Relaxed structures from a DFT study of Mg on Zr's site next to N on O's site in ZrO2 (P21/c); on the O site with 3 Zr at a mean 2.09 Å

They can include metastable forms, forms that only their symmetry keeps from distorting, and reference structures, such as a clean host or a free molecule. Many lattices were held, and may come from another functional. Learned potentials proposed many of the starting structures, and made any amorphous part.

A supercell with the defect (1 Mg, 1 N, 95 O and 47 Zr atoms, charge +2, net moment 1 μB), relaxed in HSE06:
144
Lattice="-4.2917 -10.4497 -5.2508 4.2917 -10.4497 5.2508 -11.1685 5.2249 5.2802" pbc="T T T"
Zr -3.369 -10.202 -3.716
O -4.956 -9.111 -2.74
O -4.499 -11.776 -2.492
O -4.499 -6.588 -2.519
O -7.742 -9.505 -1.898
O -2.642 -4.314 -1.854
O -2.642 -14.8 -1.817
O -2.614 -9.537 -1.831
Zr -6.089 -5.505 -1.552
Zr -6.062 -10.657 -1.529
Zr -3.831 -13.274 -1.095
Zr -8.977 -8.067 -1.09
Zr -3.817 -8.05 -1.093
O -2.092 -17.482 -0.874
O -2.123 -12.173 -0.799
O -7.271 -12.123 -0.768
O -12.41 -6.957 -0.777
O -7.282 -6.93 -0.76
O -2.105 -6.919 -0.757
O -0.105 -19.543 -0.057
O -5.39 -14.412 -0.112
O -0.215 -14.373 -0.132
O -10.531 -9.183 -0.096
O -5.359 -9.177 -0.113
O -0.251 -9.178 -0.105
O -5.423 -3.988 -0.128
O -10.532 -3.949 -0.095
O -0.252 -3.936 -0.136
O -4.923 -11.717 0.131
O -10.086 -6.495 0.147
O -4.93 -6.497 0.115
O -3.035 -3.456 0.695
O -3.071 -13.956 0.804
O -8.172 -8.771 0.766
O -3.015 -8.723 0.814
O -13.287 -3.496 0.84
O -8.198 -3.527 0.801
Zr -1.306 -18.115 1.065
Zr -1.383 -12.859 1.084
Zr -6.491 -12.821 1.114
Zr -11.644 -7.622 1.12
Zr -6.491 -7.613 1.112
Zr -1.352 -7.565 1.103
Zr -11.619 -2.39 1.145
Zr -6.512 -2.394 1.127
Zr -1.289 -2.382 1.126
Zr 0.786 -10.259 1.396
Zr 0.924 -15.452 1.511
Zr -9.392 -10.217 1.545
Zr -4.236 -10.221 1.527
Zr -4.25 -4.971 1.502
Zr 0.923 -4.995 1.522
Zr -4.248 0.206 1.523
Zr -4.26 -15.442 1.566
Zr -9.401 -5.013 1.558
O -2.572 -16.633 1.81
O -2.513 -11.306 1.827
O -2.552 -6.084 1.822
O -2.535 -0.924 1.814
O -7.694 -11.357 1.881
O -7.721 -6.176 1.909
O -12.839 -6.122 1.858
O -7.693 -0.913 1.872
O -0.698 -14.368 2.484
O -5.822 -14.316 2.532
O -10.965 -9.112 2.531
O -5.786 -9.091 2.522
O -10.953 -3.89 2.549
O -5.815 -3.873 2.502
O -0.663 -3.836 2.495
O -5.821 1.333 2.53
O -0.379 -9.107 2.626
O -0.256 -11.82 2.733
O -5.344 -6.543 2.74
O -5.366 -17.019 2.767
O -10.499 -11.752 2.779
O -5.34 -11.774 2.762
O -10.509 -6.574 2.774
O -0.261 -6.515 2.76
O -10.503 -1.359 2.794
O -5.358 -1.33 2.765
O -3.478 -14.779 3.41
N 2.313 -11.125 3.355
O -8.582 -9.478 3.403
O -3.44 -9.522 3.421
O -8.625 -4.304 3.445
O -3.476 -4.268 3.372
O -8.634 0.881 3.45
O -8.685 -14.827 3.486
Zr -12.074 -10.653 3.74
Zr -6.898 -10.652 3.734
Zr -12.097 -5.456 3.716
Zr -6.919 -5.434 3.748
Zr -1.82 -5.393 3.723
Zr -6.934 -15.893 3.764
Zr -1.787 -10.684 3.758
Zr -12.085 -0.212 3.751
Zr -6.929 -0.228 3.766
Zr 0.328 -13.371 4.101
Zr -4.654 -8.029 4.141
Zr -4.686 -13.288 4.169
Zr -9.776 -13.21 4.19
O 2.046 -12.055 4.235
Zr -9.808 -8.058 4.181
Zr -9.822 -2.831 4.185
Zr -4.682 -2.803 4.165
Zr -9.836 2.389 4.16
Zr 0.365 -7.884 4.272
O -2.969 -12.163 4.471
O -8.094 -12.117 4.505
O -2.953 -6.919 4.472
O -8.129 -1.743 4.514
O -8.187 -6.807 4.654
O -6.233 -3.949 5.135
O -1.124 -9.169 5.168
O -6.243 -9.144 5.153
O -5.766 -6.494 5.345
O -10.965 -11.682 5.386
O -5.762 -11.702 5.394
O -0.645 -11.736 5.371
O -10.98 -6.486 5.374
O -0.635 -6.503 5.393
O -10.935 -1.271 5.419
O -5.792 -1.272 5.401
O -10.924 3.929 5.422
O 1.297 -8.849 5.883
O -9.017 -8.777 6.036
O -3.889 -3.508 6.04
O -3.929 -8.724 6.065
O -9.068 1.709 6.067
O -9.047 -3.625 6.177
Zr -7.26 -7.686 6.352
Zr -2.242 -7.63 6.405
Zr -7.332 -2.4 6.405
Zr -5.09 -10.248 6.809
Zr -5.086 -4.998 6.761
O -8.55 -11.354 7.134
O -3.378 -6.094 7.097
O -8.552 -0.901 7.107
O -8.831 -6.386 7.369
O -6.672 -9.151 7.781
O -6.592 -3.828 7.758
O -6.176 -6.62 7.917
Mg -6.987 -5.258 9.123
